First-principles data

We ran rev-vdW-DF2 on the band of the O-H stretch of OH bonded to Ga (2 modes per cell) on GaN(0001), with OH on three in four of the top Ga atoms and H2O on the rest (1.0 nm² cell) (remark: not checked against measurements; the slab has an unscreened polarization field) and found that its out-of-plane IR intensity per cell is 14 km/mol.
We ran r2SCAN+rVV10 on the band of the Si-O stretch of OH bonded to Si and Y (one mode per cell) at the reacting site before the step Y-O-H* + HfCl4 → Y-O-HfCl3* + HCl (earlier: YCp3 binds at O-H and loses Cp as CpH, then H2O replaces the grafted group's Cp with OH, releasing CpH (twice)) on α-cristobalite SiO2(101) with 4.9 single silanols per nm² (1.6 nm² cell) (remark: not checked against measurements; one OH had gained or lost an atom beforehand, which the equation doesn't show; noisy force constants) and found that its out-of-plane IR intensity per cell is 47 km/mol.
We ran rev-vdW-DF2 on the band of the C-C stretch of CH bonded to two C and Pt (mixed with the bend of CH bonded to two C and Pt; C-C stretch of CH3 bonded to C; the 3rd highest in wavenumber of 3 such; one mode per cell) at the reacting site after the step Pt(MeCp)Me3 → Pt(MeCp)Me2* + Me* on Ru(0001), with a quarter layer of O in hcp hollows (2×2) (slab model with a cell area of 1.0 nm²) (remark: not checked against measurements; the product may have lower forms) and found that its out-of-plane IR intensity per cell is 1.0 km/mol.
We ran DFT (PBEsol) on the band of the bend of NH bonded to two Si (mixed with the antisymmetric Si-N stretch of NH bonded to two Si; the 2nd highest in wavenumber of 3 such; 3 modes per cell) on Si₃N₄ (amorphous, surface NH₂: 4.3 nm⁻², surface NH: 4.3 nm⁻²) (slab model with a cell area of 1.2 nm²) (remark: not checked against measurements; one small patch, and a learned potential made the glass) and found that its out-of-plane IR intensity per cell is 28 km/mol.
When the band of the symmetric Si-H stretch of SiH2 bonded to Cl and Si (one mode per cell) at the reacting site after the step SiH2Cl2(g) → SiH2Cl* + Cl* (at the two atoms of one dimer (bare Si and bare Si)) on (001) face of silicon (2×1 structure, rest of the surface covered with H) (slab model with a cell area of 2.4 nm²) is calculated with r2SCAN+rVV10 (remark: not checked against measurements; the product may have lower forms), the out-of-plane IR intensity per cell is 4.5 km/mol.
When the band of the antisymmetric Ge-H stretch of GeH3 bonded to Ge (4 modes per cell) at the reacting site after the step Ge2H6(g) → GeH3* + GeH3* (at the two atoms of one dimer (bare Ge and bare Ge)) on (001) face of germanium (2×1 structure, rest of the surface covered with H) (slab model with a cell area of 2.6 nm²) is calculated with DFT (PBEsol) (remark: not checked against measurements; the product may have lower forms; rough, from few k-points), the total in-plane IR intensity per cell (both components added) is 570 km/mol.
We ran DFT (PBEsol) on the band of the O-H stretch of OH bonded to Hf (one mode per cell) at the reacting site before the step O-H* + RuCp2 → O-Ru(C5H5)* + CpH on (1̄11) facet of monoclinic HfO₂ hydroxylated to 2.3 terminal and 2.3 bridging OH sites per nm² (slab model with a cell area of 1.3 nm²) (remark: not checked against measurements) and found that its out-of-plane IR intensity per cell is 8.1 km/mol.
We ran DFT (PBEsol) on the band of the O-H stretch of weakly hydrogen-bonded OH bonded to two Zn (one mode per cell) at the reacting site before the step O-HfCl3* + H2O → O-HfCl2(OH)* + HCl (earlier: HfCl4 binds at O-H and loses Cl as HCl) on InGaZnO₄ (amorphous, surface OH: 6.9 nm⁻²) (slab model with a cell area of 1.2 nm²) (remark: not checked against measurements; one small patch, and a learned potential made the glass; other bonds also changed, which the equation doesn't show; rough, from few k-points) and found that its total in-plane IR intensity per cell (both components added) is 4.5 km/mol.
We ran rev-vdW-DF2 on the band of the bend of OH bonded to two Al (the higher in wavenumber of 2 such; one mode per cell) at the reacting site after the step O-H* + RuCp2 → O-Ru(C5H5)* + CpH on hydroxylated α-Al2O3(0001), with 15.3 bridging OH per nm² (1.4 nm² cell) (remark: not checked against measurements; the product may have lower forms; less sure, as it couples to atoms that were held) and found that its out-of-plane IR intensity per cell is 1.8 km/mol.